DFT results

TiNbCu4 (F-43m), +2% biaxial strain parallel to (001) by GGA-PBE => calculated band gap 0.00 eV
PtSeTe (P-6m2) by rev-vdW-DF2 => calculated band gap 0.00 eV
cadmium fluoride (CdF2) (P42/mnm) by HSE => calculated band gap 4.94 eV; vs observed: CdF2 (Fm-3m): band gap = 8.0 eV (approximate value)
BiVS4 (P-6m2), uniaxial [11-20] strain of +2.4%, laterally clamped by DFT-LDA => calculated band gap 0.00 eV
chalcopyrite lithium aluminum telluride by HSE => calculated band gap 3.18 eV
GaScO3 (P3m1), lattice parameters set to AlScO3 values by HSE => calculated band gap 3.71 eV
InAlNSb (R3m), lattice parameters set to InGaNSb values by revPBE+D3 => calculated band gap 0.00 eV
Fe2Co3Pt (Cmmm), -3% biaxial strain parallel to (001) by GGA-PBE => calculated band gap 0.00 eV
WSnS4 (Imma), -3% biaxial strain parallel to (001) by DFT-LDA => calculated band gap 0.00 eV
Ru2Pt (P63/mmc), on the lattice of Ru2Ni by GGA-PBEsol => calculated band gap 0.00 eV
rock-salt InN (Fm-3m) by SCAN => calculated band gap 0.34 eV; vs observed: InN (P63mc): band gap = 0.7 eV (300 K, direct)
Mn2PCl (R-3m) by PBE+U => calculated band gap 2.01 eV